O3 Y2 (space group P21/m) by SevenNet-0 (machine-learned potential) -> energy of formation -3.5 eV/atom; vs experiment: O3 Y2 (C): formation enthalpy -1905.3 kJ/mol (298 K)
Ti2MoWS8 (space group Pm) by r2SCAN+D3(BJ) -> energy of formation -1.2 eV/atom
C1 Ge1 Se1 Zn1 (space group R3m) by vdW-DF2 (remark: doubtful: it includes the strain energy of another functional's geometry) -> energy of formation 0.3 eV/atom
thortveitite-type Cd2As2O7 (space group C2/m) by PBE+D3 (remark: doubtful: it includes the strain energy of another functional's geometry) -> energy of formation -1.2 eV/atom
hexagonal BaTiS3 (space group P63/mmc) by PBEsol -> energy of formation -1.7 eV/atom
BeSiCTe (space group R3m) by r2SCAN+D3(BJ) (remark: doubtful: it includes the strain energy of another functional's geometry) -> energy of formation 0.6 eV/atom
Al1 Ga2 In9 N12 (space group P31m) by PBEsol -> energy of formation -0.2 eV/atom
C1 Hf3 N2 (space group P21/m) by LDA (remark: doubtful: it includes the strain energy of another functional's geometry) -> energy of formation -1.8 eV/atom
TiAl2 (space group I41/amd) by SevenNet-l3i5 (machine-learned potential) -> energy of formation -0.5 eV/atom
Ge1 Li2 O3 (space group Cmc21) by r²SCAN (remark: doubtful: it includes the strain energy of another functional's geometry) -> energy of formation -2.1 eV/atom
Al5GaAs4Sb2 (space group Cm) by PET-OMat-S (machine-learned potential) -> energy of formation -0.3 eV/atom
C1 Ge1 Si10 Sn8 (space group P1) by LDA (remark: doubtful: it includes the strain energy of another functional's geometry) -> energy of formation 0.2 eV/atom
Mo2 Re1 S6 (space group Cm), 2D sheet, 1 layer by PET-OMat-S (machine-learned potential) (remark: doubtful: it includes the strain energy of another functional's geometry) -> energy of formation -0.7 eV/atom
Cd1 S3 Se3 Zn5 (space group P3m1) by WC (remark: doubtful: it includes the strain energy of another functional's geometry) -> energy of formation -0.6 eV/atom
ordered BaTe0.75Se0.25 (space group Pm-3m) by MACE-MPA-0+D3(BJ) (machine-learned potential) -> energy of formation -1.8 eV/atom
N5 Nb1 Ti4 (space group Immm) by PBE -> energy of formation -1.6 eV/atom